hydroxylated bixbyite In$_2$O$_3$(111) (3.4 bridging OH/nm²) after adsorption of 1.1 HCl/nm², periodic surface cell, 1.78 nm² in area / r²SCAN+rVV10 (remark: a rebuilt layer, which a real surface needn't reach; from a provisional projection) / average H–O ICOHP of added H bonded to 1 O: -9.02 eV / mean H-O bond order (ICOBI) for added H bonded to 1 O: 0.75
HCl/m-HfO$_2$($\bar{1}$11) at a coverage of 0.8 HCl per nm², starting from the clean surface, periodic surface cell, 1.31 nm² in area / r²SCAN+rVV10 (remark: from a provisional projection) / average H–O ICOHP of added H bonded to 1 O: -9.20 eV / mean H-O bond order (ICOBI) for added H bonded to 1 O: 0.78
rearranged OH-terminated amorphous SiO$_2$ after adsorption of 2.8 HCl/nm², periodic surface cell, 1.45 nm² in area / r²SCAN+rVV10 (remark: a rebuilt layer, which a real surface needn't reach; from a provisional projection; one patch of a glass that a learned potential made) / average H–O ICOHP of added H bonded to 1 O: -8.62 eV / mean H-O bond order (ICOBI) for added H bonded to 1 O: 0.67
HF/m-ZrO$_2$($\bar{1}$11) at a coverage of 6.8 HF per nm², starting from the clean surface, periodic surface cell, 1.33 nm² in area / r²SCAN+rVV10 (remark: a rebuilt layer, which a real surface needn't reach; from a provisional projection) / average H–O ICOHP of added H bonded to 1 O: -9.13 eV / mean H-O bond order (ICOBI) for added H bonded to 1 O: 0.75
a rearranged form of amorphous Al2O3 with F, after adsorbing 5.4 HF per nm², 1.11 nm² cell / r²SCAN+rVV10 (remark: a rebuilt layer, which a real surface needn't reach; from a provisional projection; one patch of a glass that a learned potential made) / average H–O ICOHP of added H bonded to 1 O: -8.85 eV / mean H-O bond order (ICOBI) for added H bonded to 1 O: 0.72
hydroxylated (111) surface of MgO bearing 13.1 bridging OH groups per nm², following uptake of 6.6 HF molecules per nm², periodic surface cell, 0.92 nm² in area / r²SCAN+rVV10 (remark: a rebuilt layer, which a real surface needn't reach; from a provisional projection) / average H–O ICOHP of added H bonded to 1 O: -9.21 eV / mean H-O bond order (ICOBI) for added H bonded to 1 O: 0.74
restructured bare (010) surface of β-Ga$_2$O$_3$ following adsorption of 2.9 molecules of HBr per square nanometer, periodic surface cell, 1.37 nm² in area / r²SCAN+rVV10 (remark: from a provisional projection) / average H–O ICOHP of added H bonded to 1 O: -9.17 eV / mean H-O bond order (ICOBI) for added H bonded to 1 O: 0.79
originally adsorbate-free amorphous InGaZnO$_4$ following an uptake of 7.7 HCl per nm², periodic surface cell, 1.16 nm² in area / r²SCAN+rVV10 (remark: a rebuilt layer, which a real surface needn't reach; from a provisional projection; one patch of a glass that a learned potential made) / average H–O ICOHP of added H bonded to 1 O: -9.07 eV / mean H-O bond order (ICOBI) for added H bonded to 1 O: 0.74